According to r2SCAN meta-GGA, In2AlAs2Bi (Cm, monoclinic) (remark: without LO-TO splitting) has an ω_max(Γ) of 340 cm^-1.

At the DFT (PBEsol) level, Mn4Mg4Si3Ge (I4mm, tetragonal) (+1.5% strain applied along the [110] axis) (remark: not the ground state) shows a lowest ω_opt(Γ) (< 0 if imaginary) of 111.1 cm^-1.

According to MGGAC, Ba3La3YO9 (R3) has an average electron effective mass of 0.67 m_0.

According to PET-MAD-S 1.6 (machine-learned potential), GaIn3P3As (Pm, monoclinic) (under 4 GPa) has a lowest ω_opt(Γ) (< 0 if imaginary) of 54.10 cm^-1.

According to DFT-LDA, TiW3C4 (Pmm2, orthorhombic) has a density of states within about 0.2 eV of the Fermi energy of 0.576 states/eV per atom.

At the r2SCAN meta-GGA level, Al4NbSc (F-43m, cubic) shows a cell volume per atom of 16.7 Å³/atom.

According to DFT (PBEsol), chalcopyrite GaInP2 has a ΔEf of -0.30 eV atom⁻¹.

At the DFT-LDA level, Mg3Zn2O5 (I4/mmm) (at 12 GPa) shows a calculated smallest valence-to-conduction band gap at the same k-point of 3.629 eV.

At the DFT (PBEsol) level, Zn5HgMg2Se8 (P3m1, trigonal) (+3% strain applied along the [11-20] axis) shows an energy relative to the unstrained structure of 3.874 meV/atom and a uniaxial stress σ (positive in tension) of 1.699 GPa.

At the r2SCAN meta-GGA level, chalcopyrite lithium thioindate shows a ΔEf of -1.15 eV atom⁻¹.

At the DFT (PBEsol) level, Hg2MgTe3 (Imm2) (remark: without LO-TO splitting) shows an ω_max(Γ) of 244 cm^-1.

According to HSE06 hybrid DFT, BeHgMgS3 (Imm2, orthorhombic) (biaxially strained by -1.5% in the (001) plane) has a lattice constant a of 3.739 Å, a cell length b of 3.761 Å, a c lattice constant of 17.29 Å, a theoretical density of 4.510 g/cm3, a ⟨dNN⟩ of 2.308 Å and a minimum distance from Hg to its nearest neighbors of 2.525 Å.

At the HSE06 hybrid DFT level, NiIr2W (I4/mmm, tetragonal) shows a density of states within about 0.2 eV of the Fermi energy of 0.540 states/eV per atom and a mean Fermi velocity ⟨vF⟩ of 4.957 10⁵ m/s.

At the OFR2 level, Co4RhHf (F-43m, cubic) shows a calculated bandgap of 0.00 eV.

According to PET-OMAD-S (machine-learned potential), MgCs2Cl4 (I4/mmm, tetragonal) has a ΔEf of -2.03 eV atom⁻¹.

According to rev-vdW-DF2, Pb5C4Ge (I-4m2) (+0.5% biaxial strain in the (001) plane) has a density of states within about 0.2 eV of the Fermi energy of 0.159 states/eV per atom.

At the PBEsol+DMFT level, Ti2CoGa3 (P4/mmm) shows a maximum dynamically screened moment of a d shell in the paramagnetic state of 0.323 μB, a largest instantaneous d-shell moment m_inst of 1.639 μB and a quasiparticle mass enhancement of 1.468.

At the rVV10 level, 1T-palladium disulfide shows a density of states within about 0.2 eV of the Fermi energy of 0.337 states/eV per atom and a mean Fermi velocity ⟨vF⟩ of 3.954 10⁵ m/s.

According to GW (G0W0 from HSE06), KCsH2S2 (Pm, monoclinic) (biaxially strained by -2% in the (100) plane) has a calculated bandgap of 5.80 eV.

At the rVV10 level, TiSnTe4 (P2/m, monoclinic) shows a density of states within about 0.4 eV of the Fermi energy of 0.681 states/eV per atom and a highest Γ-point phonon frequency of the simulation cell of 221.1 cm^-1.

At the MACE-MPA-0 (machine-learned potential) level, SnZnPb2Se4 (P2/m, monoclinic) shows a ΔEf of -0.46 eV atom⁻¹.

At the DFT (PBEsol) level, ZnCuY2As2O2 (P-4m2, tetragonal) shows a lowest ω_opt(Γ) (< 0 if imaginary) of 63.36 cm^-1.

At the BEEF-vdW level, SnInCu (P4/nmm, tetragonal) shows a ΔEf of 0.02 eV atom⁻¹.

According to HSE06 hybrid DFT, NdTaSbO (P4/nmm) has a density of states within about 0.2 eV of the Fermi energy of 0.894 states/eV per atom, a spin polarization around the Fermi energy of 87.71 % and a max. atomic spin moment ms of 3.020 μB.

According to LAK, CdO (Fm-3m) (+1.6% biaxial strain in the (001) plane, other dimensions held) (remark: doubtful: the gap is so narrow that the bands may be crossed or inverted) has a calculated bandgap of 0.11 eV. Measurements on unstrained CdO (rocksalt, Fm-3m) find a band gap of 0.84 eV (300 K, indirect).

At the r2SCAN50 level, AlB4N5 (I-4m2) (at 7.5 GPa) shows a calculated smallest valence-to-conduction band gap at the same k-point of 8.171 eV.

At the r2SCAN meta-GGA level, ScLu3S8 (P1, triclinic) shows a harmonic mean of the directional hole effective masses of 0.837 m_0.

According to r2SCAN+rVV10, Y4HfRu (P4/mmm) has a calculated bandgap of 0.00 eV.

At the DFT (PBEsol) level, Ga3Al3P2Bi4 (P3m1, trigonal) shows a lowest ω_opt(Γ) (< 0 if imaginary) of 20.77 cm^-1.

At the DFT (PBEsol) level, Cd6Ni3RhCo2 (Immm, orthorhombic) (remark: doubtful: two programs disagree under PBEsol) shows a spin polarization around the Fermi energy of -10.65 %.

At the r2SCAN+SOC level, kesterite-type CZTS shows a calculated bandgap of 0.47 eV.

At the DFT (PBEsol) level, ZnLa2Ca (P4/mmm, tetragonal) shows a lattice constant a of 3.810 Å, a c lattice constant of 8.669 Å, a theoretical density of 5.056 g/cm3, a ⟨dNN⟩ of 3.320 Å and an avg. distance from La to its 5 NNs of 3.184 Å.